Q: What does ωB97X-D3(BJ) give for gaseous c-Si5H10 (name: cyclopentasilane)?
A: The Hirshfeld charge on each SiH$_{2}$ group is 0.00 e.